{"compound": "TiTa3C2P2", "space_group": "P3m1", "method": "PBEsol", "D(E) averaged from about 0.2 eV below to about 0.2 eV above EF [states/eV per atom]": 0.261, "Hill shear modulus [GPa]": 162.4, "Hill-averaged Young's modulus [GPa]": 398.5, "C11 [GPa]": 409.0, "C12 [GPa]": 122.5, "C13 [GPa]": 176.8}